We ran a mean-field microkinetic model on r2SCAN+rVV10//rev-vdW-DF2 (worse than guessing on published processes) on the MoCl$_{4}$/SiH$_{4}$ thermal ALD process for Mo on Mo(110) (doses: 10 Pa for 2 s then 100 Pa for 10 s, with 5 s purges) (remark: this model missed its lab check; some by-products' volatility is assumed; self-limited growth, with solid Mo3Si favoured; the outcome rests on a by-product's vapour pressure, which is very unsure) and found that its net Mo GPC at 400 °C is 7.5 atoms/nm².